Calculated properties

r2SCAN predicts that GaP (F-43m) with Te on 6.25% of the P sites (1.5×10²¹ cm⁻³) (periodic array of neutral dopants, at the undoped r2SCAN lattice, no spin-orbit coupling) (remark: the same calculation in HSE06 missed its lab check) has an electron effective mass from the plasma frequency (undoped host, rigid bands, same n) of 0.402 m0 and an unscreened plasma energy of the undoped host in the rigid-band approximation at the same electron concentration of 2.30 eV.

r2SCAN gives BAs (F-43m) with Sn on 3.12% of the B sites (1.1×10²¹ cm⁻³) (periodic array of neutral dopants, at the undoped r2SCAN lattice, no spin-orbit coupling) (remark: the same calculation in HSE06 missed its lab check) an electron effective mass from the plasma frequency (undoped host, rigid bands, same n) of 0.373 m0 and an unscreened plasma energy of the undoped host in the rigid-band approximation at the same electron concentration of 2.06 eV.

LAK on r2SCAN geometries gives BP (F-43m) with Si on 3.12% of the P sites (1.3×10²¹ cm⁻³) (periodic array of neutral dopants, at the undoped r2SCAN lattice, no spin-orbit coupling) (remark: the same calculation in HSE06 missed its lab check) a m_opt (pristine host, rigid-band model, equal hole density) of 0.419 m0 and an unscreened ħω_p (undoped host, rigid bands, same hole concentration) of 2.10 eV.

r2SCAN gives the F-43m AlSb host with cadmium incorporated at 3.12% of the aluminum lattice positions (5.4×10²⁰ cm⁻³) (ordered doping with neutral centers, lattice parameters constrained to undoped r2SCAN+rVV10 values, excluding spin-orbit coupling) (remark: the same calculation in HSE06 missed its lab check) a m_opt (pristine host, rigid-band model, equal hole density) of 0.417 m0 and an unscreened ħω_p (undoped host, rigid bands, same hole concentration) of 1.33 eV.

LAK on r2SCAN geometries predicts that the F-43m GaP host with selenium incorporated at 3.12% of the phosphorus lattice positions (7.7×10²⁰ cm⁻³) (periodic dopants in charge state q = 0, undoped lattice parameters from r2SCAN, w/o SOC) (remark: the same calculation in HSE06 missed its lab check; the sampled k-points may miss some valleys) has an optical mass m_opt with the donors replaced by host atoms and jellium at the same free-electron count of 0.443 m0 and an unscreened ħω_p (undoped host, same electron count, jellium background) of 1.55 eV.

r2SCAN gives the F-43m BAs host with silicon incorporated at 1.56% of the boron lattice positions (5.7×10²⁰ cm⁻³) (periodic dopants in charge state q = 0, undoped lattice parameters from r2SCAN, w/o SOC) (remark: the same calculation in HSE06 missed its lab check) an electron effective mass from the plasma frequency (undoped host, rigid bands, same n) of 0.330 m0 and an unscreened plasma energy of the undoped host in the rigid-band approximation at the same electron concentration of 1.54 eV.

r2SCAN gives Si3Ge in the P-4m2 structure with 0.521% substitution of Si by Te (1.9×10²⁰ cm⁻³) (ordered alloy host, neutral dopants in a periodic supercell, site with 2 Si and 2 Ge neighbors, lattice fixed at undoped r2SCAN values, C2v site, without spin-orbit coupling) (remark: the same calculation in HSE06 missed its lab check; another form is close in energy, and other methods may prefer it; the sampled k-points may miss some valleys) an optical mass m_opt with the donors replaced by host atoms and jellium at the same free-electron count of 0.432 m0 and an unscreened ħω_p (undoped host, same electron count, jellium background) of 1.10 eV.

TASK on r2SCAN geometries gives the F-43m BP host with selenium incorporated at 1.56% of the phosphorus lattice positions (6.7×10²⁰ cm⁻³) (periodic dopants in charge state q = 0, undoped lattice parameters from r2SCAN, w/o SOC) (remark: the same calculation in HSE06 missed its lab check) an electron effective mass from the plasma frequency (undoped host, rigid bands, same n) of 0.352 m0 and an unscreened plasma energy of the undoped host in the rigid-band approximation at the same electron concentration of 1.62 eV.

TASK on r2SCAN geometries gives F-43m BAs with [Ge_B] = 2.3×10²¹ cm⁻³ (6.25% of B sites) (periodic dopants in charge state q = 0, undoped lattice parameters from r2SCAN, w/o SOC) (remark: the same calculation in HSE06 missed its lab check) an electron effective mass from the plasma frequency (undoped host, rigid bands, same n) of 0.388 m0 and an unscreened plasma energy of the undoped host in the rigid-band approximation at the same electron concentration of 2.85 eV.

HSE06 on r2SCAN geometries predicts that P4̅m2 InAlP2 with S at 1.4×10²¹ cm⁻³ on 6.25% of P sites (atomically ordered alloy, neutral dopants on a regular lattice, r2SCAN cell of the dopant-free crystal, SOC off) (remark: this method missed its lab check) has an electron effective mass from the plasma frequency (undoped host, rigid bands, same n) of 0.438 m0 and an unscreened plasma energy of the undoped host in the rigid-band approximation at the same electron concentration of 2.07 eV.

LAK on r2SCAN geometries predicts that BAs (F-43m) with Mg on 1.56% of the B sites (5.7×10²⁰ cm⁻³) (periodic array of neutral dopants, at the undoped r2SCAN lattice, no spin-orbit coupling) (remark: the same calculation in HSE06 missed its lab check) has a m_opt (pristine host, rigid-band model, equal hole density) of 0.338 m0 and an unscreened ħω_p (undoped host, rigid bands, same hole concentration) of 1.53 eV.

TASK on r2SCAN geometries predicts that AlSb (F-43m) with Mg on 1.56% of the Al sites (2.7×10²⁰ cm⁻³) (periodic array of neutral dopants, at the undoped r2SCAN+rVV10 lattice, no spin-orbit coupling) (remark: the same calculation in HSE06 missed its lab check) has a m_opt (pristine host, rigid-band model, equal hole density) of 0.394 m0 and an unscreened ħω_p (undoped host, rigid bands, same hole concentration) of 0.967 eV.

HSE06 on r2SCAN geometries predicts that the F-43m GaP host with beryllium incorporated at 3.12% of the gallium lattice positions (7.7×10²⁰ cm⁻³) (periodic dopants in charge state q = 0, undoped lattice parameters from r2SCAN, w/o SOC) (remark: this method missed its lab check) has a m_opt (pristine host, rigid-band model, equal hole density) of 0.451 m0 and an unscreened ħω_p (undoped host, rigid bands, same hole concentration) of 1.54 eV.

HSE06 on r2SCAN geometries gives the F-43m BP host with silicon incorporated at 1.56% of the phosphorus lattice positions (6.7×10²⁰ cm⁻³) (periodic dopants in charge state q = 0, undoped lattice parameters from r2SCAN, w/o SOC) (remark: this method missed its lab check) a m_opt (pristine host, rigid-band model, equal hole density) of 0.398 m0 and an unscreened ħω_p (undoped host, rigid bands, same hole concentration) of 1.52 eV.

r2SCAN gives GaP (F-43m) with Se on 6.25% of the P sites (1.5×10²¹ cm⁻³) (periodic array of neutral dopants, at the undoped r2SCAN lattice, no spin-orbit coupling) (remark: the same calculation in HSE06 missed its lab check; the sampled k-points may miss some valleys) an optical mass m_opt with the donors replaced by host atoms and jellium at the same free-electron count of 0.401 m0 and an unscreened ħω_p (undoped host, same electron count, jellium background) of 2.30 eV.

TASK on r2SCAN geometries predicts that F-43m BAs with [Se_As] = 1.1×10²¹ cm⁻³ (3.12% of As sites) (periodic dopants in charge state q = 0, undoped lattice parameters from r2SCAN, w/o SOC) (remark: the same calculation in HSE06 missed its lab check) has an electron effective mass from the plasma frequency (undoped host, rigid bands, same n) of 0.347 m0 and an unscreened plasma energy of the undoped host in the rigid-band approximation at the same electron concentration of 2.13 eV.

r2SCAN gives Sb-substituted diamond (Fd-3m, Sb/(Sb+C) = 0.781%, Sb content 1.4×10²¹ cm⁻³) (periodic dopants in charge state q = 0, undoped lattice parameters from r2SCAN, w/o SOC) (remark: the same calculation in HSE06 missed its lab check) an electron effective mass from the plasma frequency (undoped host, rigid bands, same n) of 0.410 m0 and an unscreened plasma energy of the undoped host in the rigid-band approximation at the same electron concentration of 2.16 eV.